DFT results

HNEtMe adsorbed on a free monolayer of MoS2, 0.72 intact molecules per nm² by r²SCAN+rVV10 → deformation energy of the surface 0.00 eV, deformation energy of the adsorbate 0.01 eV, interaction energy of the deformed adsorbate and surface -0.41 eV, nonlocal dispersion term of the adsorption energy -0.28 eV
WCl5 adsorbed on amorphous SiO2 with 4.1 OH per nm², coverage 0.69 per nm², intact by r²SCAN+rVV10 (remark: one small patch, and a learned potential made the glass; the surface is metastable, as it has a lower form) → deformation energy of the surface 0.26 eV, deformation energy of the adsorbate 0.58 eV, interaction energy of the deformed adsorbate and surface -1.98 eV, nonlocal dispersion term of the adsorption energy -0.34 eV, zero-point energy change on adsorption 0.02 eV, highest harmonic wavenumber of the adsorbate 399 cm-1
HfCl4 adsorbed on AlN(10-10) carrying a single OH on every top-layer Al and a single H on every top-layer N, 1.08 intact molecules per nm² by r²SCAN+rVV10 (remark: the surface is metastable, as it has a lower form) → deformation energy of the surface 0.80 eV, deformation energy of the adsorbate 1.31 eV, interaction energy of the deformed adsorbate and surface -4.57 eV, nonlocal dispersion term of the adsorption energy -0.51 eV, zero-point energy change on adsorption 0.02 eV, highest harmonic wavenumber of the adsorbate 360 cm-1
C2H4 adsorbed on bare monoclinic HfO2(-111), coverage 0.76 per nm², intact by r²SCAN+rVV10 → deformation energy of the surface 0.08 eV, deformation energy of the adsorbate 0.01 eV, interaction energy of the deformed adsorbate and surface -0.75 eV, nonlocal dispersion term of the adsorption energy -0.22 eV, zero-point energy change on adsorption 0.06 eV, highest harmonic wavenumber of the adsorbate 3223 cm-1
β-Si3N4(0001) surface bearing 6.0 OH and 6.0 NH per nm², with adsorbed SF6, 0.67 intact molecules per nm² by r²SCAN+rVV10 (remark: the surface is metastable, as it has a lower form) → deformation energy of the surface 0.00 eV, deformation energy of the adsorbate 0.01 eV, interaction energy of the deformed adsorbate and surface -0.31 eV, nonlocal dispersion term of the adsorption energy -0.23 eV
atomic O adsorbed on GaN(0001), with H on three in four of the top Ga atoms, coverage 0.95 per nm² by r²SCAN+rVV10 (remark: the slab has an unscreened polarization field; at best metastable, as a reacted form is lower in r2SCAN+rVV10; a bond of the surface opens) → deformation energy of the surface 1.71 eV, interaction energy of the deformed adsorbate and surface -3.82 eV, nonlocal dispersion term of the adsorption energy -0.11 eV, zero-point energy change on adsorption 0.08 eV, highest harmonic wavenumber of the adsorbate 803 cm-1
AsH3 adsorbed on freestanding monolayer h-BN, 0.74 intact molecules per nm² by r²SCAN+rVV10 → deformation energy of the surface 0.00 eV, deformation energy of the adsorbate 0.00 eV, interaction energy of the deformed adsorbate and surface -0.20 eV, nonlocal dispersion term of the adsorption energy -0.12 eV, zero-point energy change on adsorption 0.02 eV, highest harmonic wavenumber of the adsorbate 2195 cm-1
InCp adsorbed on bare β-Ga2O3(010), 0.73 intact molecules per nm² by r²SCAN+rVV10 (remark: partly dissociated, with a bond stretched by over 18%; the surface is metastable, as it has a lower form) → deformation energy of the surface 1.61 eV, deformation energy of the adsorbate 2.46 eV, interaction energy of the deformed adsorbate and surface -6.52 eV, nonlocal dispersion term of the adsorption energy -0.49 eV
Hf(NMe2)4 adsorbed on bare MgO(100), 0.71 intact molecules per nm² by r²SCAN+rVV10 → deformation energy of the surface 0.75 eV, deformation energy of the adsorbate 1.44 eV, interaction energy of the deformed adsorbate and surface -4.05 eV, nonlocal dispersion term of the adsorption energy -0.90 eV
NF3 adsorbed on the amorphous InGaZnO4 surface carrying 6.9 OH per square nanometre, 0.86 intact molecules per nm² by r²SCAN+rVV10 (remark: one small patch, and a learned potential made the glass; the surface is metastable, as it has a lower form; at best metastable, as a reacted form is lower in r2SCAN+rVV10) → deformation energy of the surface 0.00 eV, deformation energy of the adsorbate 0.01 eV, interaction energy of the deformed adsorbate and surface -0.39 eV, nonlocal dispersion term of the adsorption energy -0.21 eV, zero-point energy change on adsorption 0.02 eV, highest harmonic wavenumber of the adsorbate 1051 cm-1
AlMe2Cl adsorbed on fluorinated monoclinic ZrO2(001), with 7.5 bridging F per nm², 0.93 intact molecules per nm² by r²SCAN+rVV10 → deformation energy of the surface 0.51 eV, deformation energy of the adsorbate 0.64 eV, interaction energy of the deformed adsorbate and surface -3.18 eV, nonlocal dispersion term of the adsorption energy -0.39 eV
BCl3 on an otherwise clean Pd(111) surface, 0.95 intact molecules per nm² by r²SCAN+rVV10 → deformation energy of the surface 0.06 eV, deformation energy of the adsorbate 1.18 eV, interaction energy of the deformed adsorbate and surface -2.85 eV, nonlocal dispersion term of the adsorption energy -0.53 eV, zero-point energy change on adsorption -0.01 eV, highest harmonic wavenumber of the adsorbate 649 cm-1
fluorinated α-Al2O3(1-102) (8.2 nm⁻² terminal F, 8.2 nm⁻² bridging F) with adsorbed H2S, 0.82 intact molecules per nm² by r²SCAN+rVV10 (remark: the surface is metastable, as it has a lower form; a bond of the surface opens) → deformation energy of the surface 1.74 eV, deformation energy of the adsorbate 0.01 eV, interaction energy of the deformed adsorbate and surface -2.21 eV, nonlocal dispersion term of the adsorption energy -0.17 eV, zero-point energy change on adsorption 0.11 eV, highest harmonic wavenumber of the adsorbate 2598 cm-1
NH3/In0.5Ga0.5As(110) adsorption system with a bare substrate, 0.69 intact molecules per nm² by r²SCAN+rVV10 (remark: the alloy is an ordered stand-in) → deformation energy of the surface 0.17 eV, deformation energy of the adsorbate 0.01 eV, interaction energy of the deformed adsorbate and surface -1.47 eV, nonlocal dispersion term of the adsorption energy -0.13 eV, zero-point energy change on adsorption 0.12 eV, highest harmonic wavenumber of the adsorbate 3537 cm-1
Ta(NtBu)(NEt2)3 adsorbed on bare Cu2O(111), 0.81 intact molecules per nm² by r²SCAN+rVV10 (remark: the surface is metastable, as it has a lower form) → deformation energy of the surface 0.74 eV, deformation energy of the adsorbate 1.79 eV, interaction energy of the deformed adsorbate and surface -5.34 eV, nonlocal dispersion term of the adsorption energy -1.41 eV
MeNH2 adsorbed on bare TiN(100), 0.86 intact molecules per nm² by r²SCAN+rVV10 (remark: the program warned about an electronic state) → deformation energy of the surface 0.07 eV, deformation energy of the adsorbate 0.01 eV, interaction energy of the deformed adsorbate and surface -1.20 eV, nonlocal dispersion term of the adsorption energy -0.24 eV
trimethyl(pyrrolidino)silane adsorbed on diamond(100)-(2×1), with one H on each dimer atom, 0.99 intact molecules per nm² by r²SCAN+rVV10 → deformation energy of the surface 0.00 eV, deformation energy of the adsorbate 0.03 eV, interaction energy of the deformed adsorbate and surface -0.64 eV, nonlocal dispersion term of the adsorption energy -0.52 eV
atomic F adsorbed on Si0.5Ge0.5(100)-(2×1), with one H on each dimer atom, adsorbate surface density 0.82 × 10¹⁸ m⁻² by r²SCAN+rVV10 (remark: one random arrangement of the alloy; a bond of the surface opens) → deformation energy of the surface 2.16 eV, interaction energy of the deformed adsorbate and surface -6.08 eV, nonlocal dispersion term of the adsorption energy -0.06 eV, zero-point energy change on adsorption 0.06 eV, highest harmonic wavenumber of the adsorbate 817 cm-1
N2O adsorbed on bare θ-TaN(0001), ending in Ta, coverage 1.12 per nm², intact by r²SCAN+rVV10 (remark: the surface is metastable, as it has a lower form; at best metastable, as a reacted form is lower in r2SCAN+rVV10) → deformation energy of the surface 0.46 eV, deformation energy of the adsorbate 4.10 eV, interaction energy of the deformed adsorbate and surface -8.39 eV, nonlocal dispersion term of the adsorption energy -0.29 eV, zero-point energy change on adsorption -0.03 eV, highest harmonic wavenumber of the adsorbate 1018 cm-1
AsH3 adsorbed on bare Ge(100), with buckled dimers (p(2×2)), coverage 0.78 per nm², intact by r²SCAN+rVV10 (remark: at best metastable, as a reacted form is lower in r2SCAN+rVV10) → deformation energy of the surface 0.09 eV, deformation energy of the adsorbate 0.12 eV, interaction energy of the deformed adsorbate and surface -1.03 eV, nonlocal dispersion term of the adsorption energy -0.18 eV, zero-point energy change on adsorption 0.05 eV, highest harmonic wavenumber of the adsorbate 2257 cm-1
atomic N adsorbed on bare hexagonal La2O3(0001), coverage 0.83 per nm² by r²SCAN+rVV10 (remark: a bond of the surface opens) → deformation energy of the surface 2.46 eV, interaction energy of the deformed adsorbate and surface -4.44 eV, nonlocal dispersion term of the adsorption energy -0.10 eV, zero-point energy change on adsorption 0.09 eV, highest harmonic wavenumber of the adsorbate 1185 cm-1
clean p(2×2) Si(100) with tilted (buckled) surface dimers and adsorbed CF3, 0.85 intact molecules per nm² by r²SCAN+rVV10 (remark: at best metastable, as a reacted form is lower in r2SCAN+rVV10) → deformation energy of the surface 0.39 eV, deformation energy of the adsorbate 0.20 eV, interaction energy of the deformed adsorbate and surface -3.51 eV, nonlocal dispersion term of the adsorption energy -0.15 eV, zero-point energy change on adsorption 0.03 eV, highest harmonic wavenumber of the adsorbate 1146 cm-1
NiCp2 adsorbed on bare C54-TiSi2(001), 0.64 intact molecules per nm² by r²SCAN+rVV10 (remark: partly dissociated, with a bond stretched by over 18%; the thin slab distorts; the surface is metastable, as it has a lower form; a bond of the surface opens) → deformation energy of the surface 1.28 eV, deformation energy of the adsorbate 3.71 eV, interaction energy of the deformed adsorbate and surface -8.36 eV, nonlocal dispersion term of the adsorption energy -0.72 eV
adsorbed atomic H on substrate-free monolayer WSe2, adsorbate surface density 0.66 × 10¹⁸ m⁻² by r²SCAN+rVV10 → deformation energy of the surface 0.39 eV, interaction energy of the deformed adsorbate and surface -1.32 eV, nonlocal dispersion term of the adsorption energy -0.04 eV, zero-point energy change on adsorption 0.20 eV, highest harmonic wavenumber of the adsorbate 1278 cm-1
HfCl4 on fluorinated bixbyite Y2O3(111) (9.3 F/nm²), 0.52 intact molecules per nm² by r²SCAN+rVV10 (remark: one of several forms of this termination) → deformation energy of the surface 1.51 eV, deformation energy of the adsorbate 2.32 eV, interaction energy of the deformed adsorbate and surface -6.56 eV, nonlocal dispersion term of the adsorption energy -0.50 eV, zero-point energy change on adsorption 0.02 eV, highest harmonic wavenumber of the adsorbate 369 cm-1
AlCl3 on fluorinated wurtzite ZnO(10-10) with 11.9 F/nm², 0.75 intact molecules per nm² by r²SCAN+rVV10 (remark: the surface is metastable, as it has a lower form; at best metastable, as a reacted form is lower in r2SCAN+rVV10; a bond of the surface opens) → deformation energy of the surface 2.44 eV, deformation energy of the adsorbate 1.16 eV, interaction energy of the deformed adsorbate and surface -6.00 eV, nonlocal dispersion term of the adsorption energy -0.57 eV, zero-point energy change on adsorption 0.05 eV, highest harmonic wavenumber of the adsorbate 792 cm-1
SiH2(NEt2)2 adsorbed on Ru(0001), with a quarter layer of O in hcp hollows (2×2), 0.57 intact molecules per nm² by r²SCAN+rVV10 (remark: partly dissociated, with a bond stretched by over 18%; at best metastable, as a reacted form is lower in r2SCAN+rVV10; a bond of the surface opens) → deformation energy of the surface 1.09 eV, deformation energy of the adsorbate 2.04 eV, interaction energy of the deformed adsorbate and surface -5.67 eV, nonlocal dispersion term of the adsorption energy -1.16 eV
O2 adsorbed on bare NiSi(010), in the setting Pnma, whose b is the shortest axis, coverage 0.89 per nm², intact by r²SCAN+rVV10 (remark: the thin slab distorts; the surface is metastable, as it has a lower form; at best metastable, as a reacted form is lower in r2SCAN+rVV10) → deformation energy of the surface 0.27 eV, deformation energy of the adsorbate 1.75 eV, interaction energy of the deformed adsorbate and surface -5.39 eV, nonlocal dispersion term of the adsorption energy -0.15 eV, zero-point energy change on adsorption 0.04 eV, highest harmonic wavenumber of the adsorbate 732 cm-1
BuPO3H2 adsorbed on bare Cu(111), 0.67 intact molecules per nm² by r²SCAN+rVV10 → deformation energy of the surface 0.06 eV, deformation energy of the adsorbate 0.12 eV, interaction energy of the deformed adsorbate and surface -1.52 eV, nonlocal dispersion term of the adsorption energy -0.55 eV